| Compound | Space group | Case | Functional | Remark | Result |
|---|---|---|---|---|---|
| wurtzite AlN co-doped with 25% Mg and 25% Hf on the cation sublattice, with the dopants filling adjacent basal planes one after another | - | stress: 0, cell: Al24Mg12Hf12N48, polarization reversal path: lowest found without constraints, formula units switched: 48 | r²SCAN+rVV10 | not checked against measurements; its saddle is one of uniform reversal | activation barrier for ferroelectric switching 47.9 meV per formula unit |
| I adsorbed on clean Rh(100), coverage 0.9 nm⁻² | - | reaction 1/2 I2(g) → I(surface), surface area of 1.15 nm² per cell | RPBE//r²SCAN+rVV10 | r2SCAN+rVV10 missed its lab check | average reaction energy from zero to this coverage -2.02 eV |
| pristine (111) facet of Al | - | ordered monolayer of the phosphonic acid C12H24F3O3P (R-PO(OH)2 → RPO3H* + ½ H2, R = 12,12,12-trifluorododecyl), areal density 4.15 nm⁻², 2-molecule supercell | optB88-vdW on rev-vdW-DF2 geometries | not checked against measurements; a thicker slab binds a little more weakly | grafting energy per molecule from the vapour onto the ungrafted surface (favourable when negative) -4.06 eV |
| hydroxylated hexagonal La2O3(0001), with 10.0 OH per nm² | - | C atom (in C2H3O2; bonded to 2 O and C) of the adsorbed product of the step OH* + AcOH → OAc* + H2O, coverage 0.83 per nm² | r²SCAN on r²SCAN+rVV10 geometries | one of several forms of this termination; the surface is metastable, as it has a lower form; the product may have lower forms | ground-state QTAIM charge of C 1.66 e |
| a 6-layer stack of MoS2 in AbA BcB AbA CaC BcB CaC stacking | - | sites lettered from the bottom, anions in capitals | HSE06 on r²SCAN+rVV10 geometries | not checked against measurements | theoretical band gap 1.42 eV |
| amorphous indium gallium zinc oxide with an atomic ratio of In:Ga:Zn = 10:1:1 | - | O atom (bonded to 4 In; 2.90 Å from the defect) at interstitial H (charge -1; as a hydroxyl; nearest metals In at 2.6 Å, In at 2.6 Å, In at 2.7 Å, In at 2.8 Å and In at 3.1 Å) | LAK on r²SCAN geometries | such values missed their lab check; a learned potential made the glass; it may ionize in a larger cell; metals trap two of the electrons, and in HSE06 such forms are almost never as stable as charge +1 | ¹⁷O quadrupole coupling constant (C_Q) 2.45 MHz |
| short-circuited TiN(111)/ZrO2(001)/TiN(111) capacitor with a polar Pca2_1 film and Ti-terminated electrodes | - | 8 cation planes thick, rock-salt TiN strained to fit the film, abrupt single-domain model, polarization counted from cubic fluorite, with 1 O removed for each outermost cation at its top interface, polarized toward the top interface | LDA on r²SCAN+rVV10 geometries | the same calculation in HSE06 missed its lab check; a band edge is near the Fermi level in r2SCAN+rVV10, so carriers may spill into the film; electrons in the film probably pin an interface's barrier; the film became distorted at an interface | n-type Schottky barrier with polarisation pointing away from the interface 0.71 eV; Φn (P pointing toward the interface) 0.17 eV; p-type SBH (polarization away from the interface) 3.11 eV; p-type Schottky barrier with polarisation pointing towards the interface 3.65 eV |
| amorphous indium gallium zinc oxide with an atomic ratio of In:Ga:Zn = 4:2:3 | - | Zn atom (bonded to 5 O; 3.72 Å from the defect) at an O vacancy (charge 0; the missing O was bonded to 2 In and 1 Zn; nearest metals In at 1.8 Å, Zn at 2.0 Å, In at 2.1 Å, In at 3.5 Å and Ga at 3.5 Å) | LAK on r²SCAN geometries | such values missed their lab check; a learned potential made the glass | nuclear quadrupole coupling constant C_Q of ⁶⁷Zn 21.7 MHz |
| gas-phase ligand-exchange reaction ScHBr2 + SiH4 → ScH2Br + SiH3Br | - | - | collision-limit rate theory on PW6B95-D3(BJ)//ωB97X-D3(BJ) | not checked against measurements; no saddle was found, and the real rate may be far lower | upper limit to log₁₀ k at 100 °C (high-pressure limit, k in cm³ molecule⁻¹ s⁻¹) -29.4; upper limit to log₁₀ k at 200 °C (high-pressure limit, k in cm³ molecule⁻¹ s⁻¹) -24.9; upper limit to log₁₀ k at 300 °C (high-pressure limit, k in cm³ molecule⁻¹ s⁻¹) -22.0; upper limit to log₁₀ k at 400 °C (high-pressure limit, k in cm³ molecule⁻¹ s⁻¹) -19.9 |
| an O vacancy with added NH near the interface of monoclinic HfO2(001) on amorphous SiO2 | - | 0.7 Å into the monoclinic HfO2 from interface 1 | TASK | one site in one model; one charge is only metastable; the passivant doesn't stay bonded at the defect; includes a wider rearrangement of the stack; the same calculation in HSE06 missed its lab check | height of the +6/+5 charge-state transition level above the valence band maximum of monoclinic HfO2 -0.25 eV |
| Na-doped wurtzite ZnO with 8.33% cation substitution and compensating O vacancies on 4.17% of O sites | - | stress-free, Zn44Na4O46 SQS supercell, one configuration | HSE | not checked against measurements | open-circuit LA velocity along c, vL^D 6.06 km s⁻¹ |
| Si-O bond breaking by H2O in the water-solvated SiF3-OSi(OH)3 cluster model of SiO2 | - | A-type (associative) path, +1 explicit H2O, neat water | PBE0-D3(BJ)/SMD//B3LYP-D4 | this method missed its lab check | Gibbs free energy of the fourth transition state (Si-O bond cleavage) relative to the separated reactants at 25 °C 39.1 kJ mol⁻¹; G(product complex) − G(separated reactants) at 25 °C 24.2 kJ mol⁻¹ |
| amorphous InGaZn4O7 capped with amorphous HfO2 | - | Ga atom (bonded to 4 O at 1.83 to 1.88 Å; 3.4 Å from the defect's centre; 4.5 Å into the amorphous InGaZn4O7 from the interface) at N on O's site with added H (charge +6; 4.0 Å into the amorphous InGaZn4O7 from the interface) in a stack | r²SCAN ΔSCF on HSE06 geometries | atoms' shifts narrowly missed their lab check; one small model of the interface; includes a wider rearrangement of the stack; an unsure alignment; atoms move off their sites | Ga 2p core-level shift relative to the same atom in the defect-free structure 0.60 eV |
| aqueous Ta-O scission with OH⁻ as the etching species (TaO(OH)2-OTaO(OH)2 cluster for Ta2O5) | - | 1 M etchant, +6 explicit H2O, hydrolytic cleavage | PBE0-D3(BJ)/SMD//B3LYP-D4 | this method missed its lab check; the metal has fewer neighbors than in many solids, so may react far more easily than its film; the metal may hold too few waters; ωB97M-V's barriers on metals are below measured ones; forms with a further bridge, which can be much lower, were left out | ΔG‡(25 °C, largest rise from reactants or any earlier minimum) 55.0 kJ mol⁻¹; log₁₀(k_TST/s⁻¹) per bond (25 °C, [etchant] = 1 M) 3.2 |
| α-quartz SiO2(10-10), vicinal silanol density 7.6 nm⁻² | - | band of the bend of OH bonded to Hf and Si (mixed with the Si-O stretch of O bonded to Hf and Si; the higher in wavenumber of 2 such; one mode per cell) at the reacting site after the step O-H* + HfCl4 → O-HfCl3* + HCl, in-plane cell area of 1.3 nm² | rev-vdW-DF2 | not checked against measurements; the product may have lower forms | IIR per cell (E ⊥ surface) 200 km/mol |
| product complex of the gas-phase protolysis Ni(CH2CHCH2)Cp + HBr → NiCpBr + CH3CHCH2 | - | multiplicity = 1 | ωB97X-D3(BJ) | - | length of the Ni–C bond that is cleaved in the reaction 2.03 Å; nickel-carbon bond order from Mayer analysis for the bond that the reaction breaks 1.19; length of the H–Br bond that is cleaved in the reaction 4.65 Å; hydrogen-bromine bond order from Mayer analysis for the bond that the reaction breaks 0.00; Ni-Br internuclear distance for the bond formed in going from reactants to products 2.31 Å; nickel-bromine bond order from Mayer analysis for the bond that the reaction forms 0.86 |
| Sn at the Ru(0001)/bcc Ta(110) coincidence interface | - | solute replacing Ru at its most open site, area per solute 0.76 nm², 6:5 surface unit-cell matching, misorientation 19.5°, Ta ε = 0.2% / -1.8% | r²SCAN | not checked against measurements; an idealized interface, with no sites tried inside the Ta | segregation energy ΔE_seg from a bulk Ru substitutional site (negative if bound) -0.26 eV |
| adlayer of dmbd on Al/Ru-terminated RuAl(110) | - | 1.77 nm² cell, dmbd: 2,3-dimethylbutadiene | RPBE//rev-vdW-DF2 | not checked against measurements; at best metastable in rev-vdW-DF2; a forced packing, past saturation | average adsorption energy per adsorbate at a coverage of 4.5 nm⁻² (negative if bound) 1.73 eV |
| the reaction Al(CH3CH(CH2)CH3)3I* → Al(CH3CH(CH2)CH3)2I* + CH3CH(CH2)CH3* on Al-terminated D023-ZrAl3(110) | - | - | RPBE//rev-vdW-DF2 | an adsorbate has partly split; an earlier saddle may be higher; the saddle is mainly another motion than the bond's breaking | Ea from the adsorbed reactant 1.08 eV |
| the reaction Al(iPr-amd)(CH3)2* → Al(iPr-amd)(CH3)* + CH3* on Al/Cu-terminated θ-CuAl2(101) | - | iPr-amd: N,N'-diisopropylacetamidinate | RPBE//rev-vdW-DF2 | an earlier saddle may be higher; no saddle was found on the path; the reactant is unbound in this method, so this means little | top of the proposed energy profile, referenced to the adsorbed reactant 0.14 eV |
| tetragonal (P42/nmc) Hf0.5Zr0.5O2 with Ga on 3.12% of the cation sites and P on 3.12% of the cation sites | - | stress-free, one quasi-random Hf15Zr15GaPO64 cell | r²SCAN+rVV10 | not checked against measurements; the tetragonal cell is distorted, and is tetragonal only on average | ⟨ε∞⟩ 4.84 |
| amorphous gallium zinc oxide with an atomic Ga:Zn ratio of 2:1 | - | O atom (bonded to 1 Ga and 2 Zn; 2.84 Å from the defect) at an O vacancy holding one H (charge +1; as H on metal; the missing O was bonded to 2 Ga and 1 Zn; nearest metals Ga at 1.9 Å, Zn at 2.0 Å, Ga at 2.5 Å, Ga at 2.5 Å and Zn at 3.5 Å) | r²SCAN | such values missed their lab check; a learned potential made the glass; includes a lasting rearrangement of the glass | ¹⁷O quadrupole coupling constant (C_Q) -3.96 MHz; asymmetry ηQ of the quadrupole coupling tensor 0.86 |
| an O vacancy with added F near the interface of amorphous HfO2 on amorphous Al2O3 | - | 1.9 Å into the amorphous HfO2 from interface 1 | r²SCAN | one site in one model; the defect moves or rebonds away from this site; a lower structure may be missing; a nearby site is lower; a lower state of another sort isn't counted; not checked against measurements | E_bind of F (isolated-atom reference, positive = stable against loss of the atom), EF at the amorphous HfO2 VBM 2.64 eV; energy required to remove the F atom to a free atom, with the Fermi level at midgap of amorphous HfO2 4.86 eV |
| bare C54-TiSi2(001) | - | recoil ejection of Si from the surface, kick 25° from the outward normal at a random open azimuth to the Si atom, which has 4 Si-Ti and 3 Si-Si bonds to the surface and is outermost, 1.57 nm² cell at 0 K | r²SCAN | - | average Si-Ti bond length to the surface before the kick 2.71 Å; mean length of its Si-Si bonds to the surface before the kick 2.60 Å; initial Bader charge of the Si recoil atom -0.56 e; average QTAIM charge of the Si atoms directly bonded to it before the impulse -0.60 e; average QTAIM charge of the Ti atoms directly bonded to it before the impulse 1.18 e |
| gaseous Ru(cyclo[CHCHCHCHN])(Si(OH)3) | - | - | ωB97X-D3(BJ) | - | net dipole moment 1.39 D |
| post-reaction complex for the gas-phase ligand metathesis MoH(O)2Cl + AlH3 → MoH2(O)2 + AlH2Cl | - | multiplicity = 1 | ωB97X-D3(BJ) | - | length of the Mo–Cl bond that is cleaved in the reaction 2.40 Å; molybdenum-chlorine bond order from Mayer analysis for the bond that the reaction breaks 0.74; length of the Al–H bond that is cleaved in the reaction 3.81 Å; aluminum-hydrogen bond order from Mayer analysis for the bond that the reaction breaks 0.00; Mo-H internuclear distance for the bond formed in going from reactants to products 1.68 Å; molybdenum-hydrogen bond order from Mayer analysis for the bond that the reaction forms 0.87 |
| CH3CH2OH* → CH3CH2O* + H* on Ru(0001) precovered with 4.9 C2H5/nm² | - | in-plane cell area 1.02 nm² | harmonic transition-state theory on optB88-vdW//rev-vdW-DF2 | the same calculation in rev-vdW-DF2 missed its lab check on clean surfaces' barriers; the layer has a lower arrangement that the search missed; the layer rearranges into a lower form than its reference; the search may have missed a lower arrangement of the layer | log10 k_fwd (s⁻¹) at 200 °C 9.3; log10 k_fwd (s⁻¹) at 300 °C 9.9; log10 k_fwd (s⁻¹) at 400 °C 10.4; log10 kb (s⁻¹ per site, unit coverages) at 300 °C 4.8 |
| aqueous In(OH)2(H2O)-PH2 + HF reaction (In–P cleavage, InP cluster model) | - | 2 additional explicit water molecules, 1 M etchant, alternative to the lowest pathway found, incoming group binds to the metal first | DLPNO-CCSD(T)/CBS//B3LYP-D4 plus ωB97M-V/SMD solvation | this method missed its lab check; the metal has fewer neighbors than in many solids, so may react far more easily than its film; the metal may hold too few waters; ωB97M-V's barriers on metals are below measured ones | ΔG‡(25 °C, largest rise from reactants or any earlier minimum) 96.4 kJ mol⁻¹ |
| cubic RuSi | Pm-3m, #221 | vacancy-mediated Rh diffusion, on the Si sublattice, in a pair with one Si vacancy | RPBE on r²SCAN geometries | not checked against measurements; an upper bound; activation energies built on it missed their lab check | 3D migration barrier 1.93 eV; energy of the highest solute–vacancy exchange transition state above the lowest-energy solute–vacancy pair 1.69 eV |
| N(CH3)3 adsorbed on the Al-terminated Ni2Al3(10-11) surface | - | - | optB88-vdW//rev-vdW-DF2 | the same calculation in rev-vdW-DF2 missed its lab check | energy of adsorption (negative = exothermic) -1.15 eV; ΔEf (vs. CH4(g), NH3(g), H2(g)) 1.46 eV |
| W | Im-3m | ordered alloy with Al on 1 of 16 W sites, neutral W15Al cell of symmetry Pm-3m, in tension along [100], other stresses relaxed | GGA-PBEsol | - | true stress at 1% tensile strain 3.81 GPa; true stress at 2.5% tensile strain 8.99 GPa; true stress at 5% tensile strain 16.2 GPa; true stress at 7.5% tensile strain 21.5 GPa; true stress at 10% tensile strain 24.3 GPa; true stress at 12.5% tensile strain 25.6 GPa |
| Si(110) with a full monolayer of atomic H in atop positions | - | ordered monolayer of the alkene C10H20 (Si-H* + R-CH=CH2 → Si-CH2CH2R*, R = octyl) | r²SCAN+rVV10 on rev-vdW-DF2 geometries | this kind of calculation missed its lab check | grafting density σ with the lower energy per molecule (tested at 3.19 and 4.79) 3.19 molecules/nm² |